Simulation summary

## a-ZrO2/a-Al2O3 interface with a nearby oxygen vacancy, d = 1.1 Å from interface 2 into a-Al2O3, first shell 2 Al / 1 Zr
HISS results
remark: one site in one model; a metastable level in HSE06; a lower structure may be missing; the same calculation in HSE06 missed its lab check
E_t − E_v (+2/+1), a-ZrO2: 4.83 eV